{"compound": "orthorhombic La3AsO6", "space_group": "#36", "method": "r2SCAN", "As–O nearest-neighbor distance [Å]": 1.79, "La–O nearest-neighbor distance [Å]": 2.26}
{"compound": "monoclinic La3NSe2", "space_group": "#15", "method": "r2SCAN+rVV10", "bandwidth of hyperbolic dispersion [eV]": 0.00, "average interband ε₂ between 800 and 2500 nm": 7.1}
{"compound": "triclinic Ag2Cd3(P2O7)2", "space_group": "#2", "method": "r2SCAN", "electron band mass [m₀]": 0.45}
{"compound": "orthorhombic Ca5Au6", "space_group": "#71", "method": "r2SCAN", "average QTAIM atomic volume of Ca [Å3]": 14.0, "average QTAIM atomic volume of Au [Å3]": 35.2}
{"compound": "triclinic RuMo2Se4", "space_group": "#1", "method": "r2SCAN shifted to the HSE06 gap", "n(0)": 3.95, "ion-clamped dielectric constant": 15.6, "real refractive index (589 nm)": 3.79, "double refraction at long wavelengths": 0.274, "589 nm birefringence": 0.227, "threshold energy for direct absorption of 1 per micrometer [eV]": 1.11}
{"compound": "K4CrBr6", "space_group": "C2/c", "method": "r2SCAN+U+rVV10", "m(Cr) [μ_B]": 3.60}
{"compound": "orthorhombic TiIrGa2", "space_group": "#63", "method": "r2SCAN", "density of states at the Fermi level [per eV per atom]": 0.41}
{"compound": "trigonal Ba6Pt2Au", "space_group": "#162", "method": "r2SCAN+rVV10", "remark": "metallic, and in good metals electrons carry most of the heat", "ratio of bulk to shear moduli (K/G)": 2.43, "longitudinal acoustic velocity [km/s]": 2.05, "vt [km/s]": 1.05, "mean sound velocity vm [km/s]": 1.18, "θD [K]": 98, "κ_min [W/m-K]": 0.18}
{"compound": "Ba20As11", "space_group": "P-1", "method": "r2SCAN+rVV10", "energy above the ground-state hull [meV per atom]": 54, "E_coh per atom [eV/atom]": 3.69, "crystallographic density Dx [g/cm3]": 4.56}
{"compound": "V16SiC4", "space_group": "C2/m", "method": "r2SCAN", "unscreened intraband plasma energy [eV]": 2.09, "lowest bare plasma energy over all polarisations [eV]": 1.89, "lowest-energy plasmon [eV]": 23.04, "solar absorptance at zero transmittance [%]": 39, "T_vis of a 10 nm film [%]": 16, "bandwidth of hyperbolic dispersion [eV]": 0.00}
{"compound": "PdPaBr6", "space_group": "C2/m", "method": "r2SCAN+rVV10", "energy above the ground-state hull [meV per atom]": 27, "E_coh per atom [eV/atom]": 3.74, "crystallographic density Dx [g/cm3]": 5.47, "ΔHf (incl. SOC) [eV/atom]": -1.226}
{"compound": "orthorhombic C3H7CdNO6", "space_group": "#33", "method": "r2SCAN+rVV10", "DOS effective mass md* of the conduction band [m₀]": 13, "effective density of states at the conduction band edge at 300 K [cm⁻³]": 1.1e+21, "energy difference between the first and second conduction bands [eV]": 0.00, "hole mass [m₀]": 31, "hole density-of-states effective mass [m₀]": 19, "effective valence band density of states (300 K) [cm⁻³]": 2.1e+21}